Crystal & Space group & Theory & Elastic stiffness constant C33 [GPa] & Elastic stiffness constant C44 [GPa] & ν_H & v_L (polycrystal) [km/s] & Aggregate shear-wave velocity V_S [km/s] & Debye temperature Θ_D from the average sound velocity [K] \\
\hline
tetragonal HfPd6Zn & P4/mmm & DFT (PBEsol) & 232.9 & 100.8 & 0.342 & 4.759 & 2.330 & 316.8 \\
MgRu2Ge2 & I4/mmm & N12 & 208.6 & 20.07 & 0.393 & 5.030 & 2.115 & 279.0 \\